DFT results

HSE06 predicts that Mg3HgTe4 (space group P-43m) (at 4 GPa) has a volume of 31.2 Å³/atom.
PBEsol predicts that BeZn3S4 (space group P-43m) has a volume of 17.8 Å³/atom.
PET-MAD-S 1.6 (machine-learned potential) predicts that tetragonal SrCaCl4 (space group #129) (2 + 2 superlattice) has a volume of 26.7 Å³/atom.
MACE-MPA-0 (machine-learned potential) predicts that orthorhombic K2TaNbO6 (space group #44) has a volume of 13.4 Å³/atom.